We ran r²SCAN on Cu7Rh [P-6m2] (under 7.5 GPa pressure) and found that its average DOS within approximately ±0.2 eV of the Fermi level is 0.360 states/eV per atom.